(0001) americium trichloride surface [P6_3/m], slab thickness = 8.2 Å
functional: DFT-HSE06
valence band maximum below the vacuum level: 7.58 eV

Sc3Ir2Cu [Cmmm], neutral V_Sc (14-fold site), 24-atom simulation cell, with respect to the elemental phases
functional: DFT-HSE06
remark: doubtful: it includes the strain energy of another functional's geometry
formation energy E_f: 3.96 eV

Ba5CaAs6 [Amm2]
functional: PET-OMat-S (machine-learned potential)
polycrystalline transverse sound velocity: 1.844 km/s
Θ_D (elastic): 186.6 K

(110) Hf4PdCu surface [P4/mmm], slab thickness = 4.5 Å
functional: DFT-HSE06
work function Φ: 3.83 eV

Mg2YCu9 [R-3m]
functional: DFT-HSE06
density of states N(E) averaged over approximately E_F ± 0.4 eV: 0.350 states/eV per atom

CeIr2Sn2 [Cmme], La_Ce, 1 of 6 replaced
functional: DFT-r2SCAN
remark: doubtful: it includes the strain energy of another functional's geometry
substitution energy: -0.91 eV

rocksalt stannous selenide, Nb_Sn, with 12.5% niobium
functional: DFT-PBEsol
remark: doubtful: the moment doesn't fit the electron count, so bands are partly filled on this k-mesh
total magnetization of the cell: 2.5 μ_B
maximum atom-resolved spin moment: 1.569 μ_B

TiSnS4 [P3m1], neutral S_Sn (site 2 of 2), 36-atom simulation cell, with respect to the elemental phases
functional: vdW-DF-cx
remark: doubtful: it includes the strain energy of another functional's geometry
formation energy E_f: 1.68 eV

Sr4Au6AlGa [Fmm2]
functional: DFT-r2SCAN
density of states N(E) averaged over approximately E_F ± 0.4 eV: 0.507 states/eV per atom

(100) Sc2AgGa2 surface [P4/mbm], slab thickness = 6.7 Å
functional: DFT (LDA)
calculated E_g: 0.00 eV

Ir3PtCu4 [C2/m], Ag_Ir (next to 8 Cu, 2 Ir and 2 Pt), with 16.7% silver
functional: DFT-r2SCAN
unit-cell parameter a: 7.452 Å
unit-cell parameter b: 7.539 Å
unit-cell parameter c: 5.297 Å
mean dopant–neighbour distance over the 12 closest atoms: 2.691 Å
change in average atomic volume: 1.197 %

(11-20) Zr4SiC2P surface [P-6m2], slab thickness = 5.0 Å
functional: DFT-r2SCAN
surface energy: 2.14 J m-2

TaPtTe5 [P21/m], neutral Ta interstitial, 28-atom cell
functional: DFT-r2SCAN
density of states N(E) averaged over approximately E_F ± 0.4 eV: 0.309 states/eV per atom

wakefieldite (yttrium vanadate), K_Y, 1 of 6 replaced
functional: DFT-r2SCAN
unit-cell parameter a: 7.206 Å
unit-cell parameter c: 6.360 Å
mean dopant–neighbour distance over the 8 closest atoms: 2.543 Å
change in average atomic volume: 3.150 %

(110) MgYHgTl surface [F-43m], slab thickness = 7.6 Å
functional: HISS+SOC
calculated E_g: 0.00 eV

(100) Al2PAs surface [Pca2_1], slab thickness = 10.2 Å
functional: sX-LDA
remark: doubtful: it includes the strain energy of another functional's geometry
surface energy: 0.78 J m-2

IrAl2O6 [P4_2/mnm], Hg_Al, 1 of 8 replaced
functional: DFT-r2SCAN
remark: doubtful
substitution energy: 9.39 eV

W5CrN6 [P3m1], neutral V_W (site 5 of 5), 48-atom simulation cell
functional: DFT-HSE06
remark: doubtful
total magnetization of the cell: 7.527 μ_B

Ru4FeGa5 [P4/mmm]
functional: HSEsol
density of states N(E) averaged over approximately E_F ± 0.2 eV: 0.353 states/eV per atom
spin polarization near the Fermi level: -19.29 %
maximum atom-resolved spin moment: 2.591 μ_B

TiMo3S7Se [Pm], neutral V_S (site 4 of 7), 24-atom simulation cell, with respect to the elemental phases
functional: rVV10
formation energy E_f: 1.85 eV

(110) Hf3TiPd2 surface [P4mm], slab thickness = 6.8 Å
functional: DFT-r2SCAN
work function Φ: 3.93 eV

ZrTiSe4 [P2/m], Sb_Zr, 1 of 4 replaced
functional: r²SCAN+rVV10
density of states N(E) averaged over approximately E_F ± 0.4 eV: 0.245 states/eV per atom

Ba2CuZnO4 [P4/mmm]
functional: DFT-r2SCAN
density of states N(E) averaged over approximately E_F ± 0.4 eV: 0.095 states/eV per atom

ZrAgGe2 [P4/nmm]
functional: DFT-r2SCAN
atomic volume: 18.0 Å³/atom